Simulation summary

the gas-phase dissociation CFClBr2⁻ → CFBr2⁻ + Cl; ωB97M-V//ωB97X-D3(BJ) (remark: not checked against measurements); 0 K dissociation energy 2.16 eV
vitreous Si2N2O, reaction Si-N + HBr → Si-Br + H-N of one molecule with one Si-N bond, for one 1.73 Å bond between the attacked Si (bound to 1 O, 3 N) and the leaving N (bound to 3 Si, at 93° and 156° to the bond), selected for a low-energy transition state; r2SCAN+rVV10 (remark: a learned potential made the glass); zero-point energy correction to the pre-reaction complex energy (relative to the free gas and the empty glass) 0.06 eV
an isolated pair of neutral N and Sn atoms, lowest electronic state found, positive if the Sn end is positive; scalar-relativistic r2SCAN; dipole moment with the atoms 0.15 Å apart -0.61 D; dipole moment with the atoms 0.2 Å apart -0.61 D; dipole moment with the atoms 0.25 Å apart -1.07 D; dipole moment with the atoms 0.3 Å apart -1.40 D; dipole moment with the atoms 0.35 Å apart -1.90 D; dipole moment with the atoms 0.4 Å apart -2.65 D
orthorhombic Ni2BaP4, relaxed using the r2SCAN functional, a the shortest axis and c the longest; r2SCAN + SOC + Boltzmann transport with a constant mean free path (remark: the same calculation in r2SCAN missed its lab check); apparent charge-carrier density from the modulus of the mean Hall constant at 295 K 1.42 ×10²² cm⁻³; Hall mobility μH at 295 K per nanometer of mean free path 1.92 cm²/(V s)
amorphous HfO2 on amorphous InGaZnO4, Zn atom (bonded to 4 O at 1.89 to 2.14 Å; 2.4 Å from the defect's centre; 6.8 Å into the amorphous InGaZnO4 from the interface) at an O vacancy (charge +2; 6.5 Å into the amorphous InGaZnO4 from the interface) in a stack; hybrid DFT (HSE06) (remark: one small model of the interface); ground-state Zn partial charge from intrinsic atomic orbitals 1.52 e
TaN (space group P-6m2, No. 187), WC prototype, [0001] compression, all other stresses zero; DFT (r2SCAN) (remark: past the first instability in r2SCAN); shortest Ta–N bond length at peak stress among bonds present in the unstrained crystal 2.14 angstrom; longest Ta-N distance at maximum stress among pairs that are neighbours in the undeformed lattice 2.14 angstrom
gas-phase dissociation SiMe2(iBu) → SiMe(iBu) + CH3; B2GP-PLYP-D3(BJ)//ωB97X-D3(BJ) (remark: not checked against measurements); energy required to break the bond at T = 0 K 2.67 eV
5-atom ruthenium cluster on the (111) surface of platinum, most favorable lying-down configuration; r2SCAN+rVV10; closest Ru···Ru contact within the cluster 2.48 angstrom; shortest adsorbate–Pt(surface) distance 2.55 angstrom; Bader charge transfer from the cluster to the support (positive when the cluster loses electrons) 1.30 e; total Hirshfeld spin moment of the cluster 0.0 μ_B; metal–support adhesion energy of the whole cluster, with the free cluster held in its adsorbed shape (positive if bound) 14.21 eV
B-doped wurtzite GaN with B on 4.17% of cation sites, (0001) film, εxx = εyy = 0%, single SQS cell (Ga46B2N48); r2SCAN+rVV10 (remark: not checked against measurements); electromechanical coupling coefficient k_t² 1.4 %
gas-phase reaction cyclo[CH(CH2CH3)CH2CH2CH2CH2] → cyclo[CH2CH2CH2CH2CH] + C2H5; PBE0-D3(BJ); ΔH_rxn at 298 K 335.9 kJ/mol; entropy of reaction at 298 K and 1 bar 193 J/(mol K)
clean Si-Co-Si trilayer-terminated CoSi2(111), reacted Co2(CO)8 (split into 2 × C4CoO4 (on Co and Si)), 0.91 nm⁻² coverage; r2SCAN on r2SCAN+rVV10 geometries (remark: other products may be lower); WF after adsorption 5.21 eV
adsorbate-free Cu(100) surface, ordered monolayer of the phosphonic acid C12H27O3P (R-PO(OH)2 → RPO3H* + ½ H2, R = dodecyl), 1-molecule cell, 3.94 molecules/nm²; rev-vdW-DF2; number of gauche defects in the chains 0 per cell; number of adsorbate–surface bonds averaged over the molecules 3 per molecule; bond length ⟨r(O_mol–Cu_surf)⟩ 2.12 angstrom
clean anatase TiO2(101) surface, surface Ti atom (bonded to 7 O; 1.4 Å below the adsorbate-free surface's top heavy atom) beside reacted F2 (split into 2 × F (on Ti)), 0.86 nm⁻² coverage; r2SCAN on r2SCAN+rVV10 geometries (remark: other products may be lower); ground-state QTAIM charge of Ti 2.28 e; final-state Bader charge of Ti, including the core-hole charge 2.07 e
a single Pt adatom on Ta(110), unreacted with the surface; r2SCAN+rVV10 (remark: this method missed its lab check); binding energy relative to the free atom (positive = bound) 7.58 eV
gaseous CdI, name: cadmium monoiodide; PBE0-D3(BJ)//ωB97X-D3(BJ) (remark: not checked against measurements); vertical ionization energy 8.12 eV; adiabatic IP 8.13 eV; AEA 2.34 eV
Ti3P-type Nb3Si; rev-vdW-DF2; formation enthalpy at 298 K including harmonic vibrational contributions -0.418 eV per atom